We ran r2SCAN on the Pb$_{2}$CdTe$_{3}$(10$\bar{1}$0) surface (P$\bar{3}$m1) (11.6 Å film) and found that its computed bandgap energy is 0.8 eV. When the NaFeO$_{6}$I(11$\bar{2}$0) surface (P312) (7.5 Å film) is calculated with vdW-DF2, the maximum atom-resolved spin moment is 1.663 μ_B. When Ag$_{2}$Zn$_{2}$InGaS$_{6}$ (P1) is calculated with LDA (remark: doubtful), the hole effective mass (harmonic mean over directions) is 1.007 m_e. We ran rSCAN on Sn substituting for Al (site 4 of 5) in In3Al5N8 (Cm) (1 in 10) (remark: doubtful) and found that its net magnetic moment of the simulation cell (spin only) is 0.333 μ_B and its maximum atom-resolved spin moment is 0.048 μ_B. We ran HSE06 on the (10-10) surface of La3RhNi2Sn3 (P-62m) (6.4 Å film) and found that its computed bandgap energy is 0.0 eV. We ran PBEsol on ZrZn$_{3}$ (P6$_{3}$/mmc) and found that its N(E) within ~0.4 eV of E$_{F}$ is 0.392 states/eV per atom. When the (010) surface of TiCoNi4Al4 (Cm) (8.1 Å film) is calculated with PBEsol, the WF is 4.7 eV. When LiAgHgBr4 (I-4) is calculated with PET-OMat-S (machine-learned potential), the cell volume per atom is 33 Å³/atom. When $\mathrm{Sb_{Te}}$ (site 5 of 5) in Bi$_{4}$STe$_{5}$ (P1) (1 in 15) is calculated with r2SCAN+D3(BJ), the a is 4.329 angstrom, the cell length b is 7.472 angstrom, the length of lattice vector c is 10.54 angstrom, the average nearest-neighbor distance at the 3-coordinate dopant site is 3.042 angstrom and the relative change in volume per atom is -1.695 %. We ran r2SCAN+SOC on Mo substituting for W in Nb4WC2N3 (P-6m2) (1 in 4) and found that its substitution energy is -0.2 eV. When neutral $\mathrm{Mg_{Co}}$ in Mg$_{2}$RuCoSb$_{2}$ (C2/c) (24-atom cell, from the pure elements) is calculated with PBEsol, the formation enthalpy is 0.5 eV. When a vanadium dopant on a Nb site (site 2 of 4) in Nb4MoCN4 (No. 156) (1 in every 16 substituted) is calculated with r2SCAN, the a is 2.937 angstrom, the length of lattice vector c is 14.29 angstrom, the average nearest-neighbor distance at the 6-coordinate dopant site is 2.181 angstrom and the relative change in volume per atom is -0.973 %. When $\mathrm{Co_{Si}}$ in BaZnAlSi$_{2}$ (I$\bar{4}$m2) (10% Co) is calculated with r2SCAN, the a is 4.468 angstrom, the length of lattice vector c is 10.37 angstrom, the average nearest-neighbor distance at the 5-coordinate dopant site is 2.382 angstrom and the relative change in volume per atom is -1.092 %. We ran HSE06 on the Sc$_{2}$Fe$_{3}$Cu(10$\bar{1}$0) surface (P6$_{3}$/mmc) (4.2 Å film) and found that its magnetic moment is 1.2 Bohr magnetons per atom. When neutral $\mathrm{Ba_{i}}$ in BaPbOsO$_{6}$ (P312) (27-atom cell, from the pure elements) is calculated with LAK (remark: doubtful: it includes the strain energy of another functional's geometry), the formation enthalpy is -4.8 eV. We ran TASK on Sr$_{4}$SnS$_{5}$ (I4/m) (remark: doubtful) and found that its 589 nm reflectivity is 21.71 %, its n(589 nm) is 2.745 and its extinction coefficient κ (λ = 589 nm) is 0.008. When $\mathrm{As_{O}}$ (site 2 of 4) in titanium(IV) oxide(B) (1 in 24) is calculated with r2SCAN (remark: doubtful: this method may have relaxed the cell to another structure than the given one), the maximum atom-resolved spin moment is 0.295 μ_B. We ran PBEsol on SnSi5C2 (Pmm2) and found that its N(E) within ~0.4 eV of E$_{F}$ is 0.300 states/eV per atom. We ran r2SCAN on $\mathrm{Pb_{Ti}}$ in TiAu$_{4}$ (C2/m) (1 in 6) and found that its substitution energy is 2.0 eV. When the Mg$_{2}$Pd(100) surface (I4/mcm) (12.6 Å film) is calculated with r2SCAN, the γ$_{surf}$ is 1.3 J m-2. When Ti$_{2}$TaMo$_{6}$ (C2/m) is calculated with PBEsol, the bulk modulus K is 227 GPa. We ran WC on Al substituting for Sn in TiSnS4 (P2221) (1 in 4) and found that its computed largest energy gap near the Fermi level is 1.191 eV and its computed energy gap between occupied and unoccupied states is 0.000 eV. When neutral $\mathrm{V_{Cr}}$ in WMoCrC$_{3}$ (P3m1) (24-atom cell, from the pure elements) is calculated with BEEF-vdW (remark: doubtful: it includes the strain energy of another functional's geometry), the formation enthalpy is 5.3 eV. We ran PBEsol on the Hf$_{4}$AlC$_{2}$Se(11$\bar{2}$0) surface (P$\bar{6}$m2) (5.0 Å film) and found that its γ$_{surf}$ is 2.4 J m-2. We ran r2SCAN on the (100) surface plane of bismuth oxyselenide (Bi$_{2}$O$_{2}$Se) (C2/c) (4.1 Å film) and found that its electron affinity χ is 2.6 eV. We ran LDA on In6AsP5 (P31m) and found that its effective mass of electrons is 0.03 m_e. We ran MS-PBEl on the (100) surface of SrRhSn (P4/nmm) (9.0 Å film) (remark: doubtful: it includes the strain energy of another functional's geometry) and found that its γ$_{surf}$ is 0.7 J m-2. We ran r2SCAN+D3(BJ) on a neutral C vacancy (4-fold site) in ZrSiC2 (P3m1) (36-atom cell, from the pure elements) and found that its formation enthalpy is 1.0 eV. We ran HSE06 on CoPd$_{5}$Cu$_{6}$Sn$_{4}$ (Fmmm) (remark: doubtful) and found that its cell volume per atom is 15 Å³/atom. We ran r2SCAN on neutral $\mathrm{Cu_{i}}$ in BaLaF$_{5}$ (C2/c) (28-atom cell, from the pure elements) and found that its formation enthalpy is 4.4 eV. When $\mathrm{Ni_{Cu}}$ (4-fold site) in SrCu$_{7}$O$_{12}$ (Im$\bar{3}$) (1 in 14) is calculated with r2SCAN, the a is 7.252 angstrom, the average nearest-neighbor distance at the 4-coordinate dopant site is 1.855 angstrom and the relative change in volume per atom is -0.093 %. When the SnHgS$_{2}$(11$\bar{2}$0) surface (R$\bar{3}$m) (7.3 Å film) is calculated with PBEsol, the ionisation energy is 5.4 eV.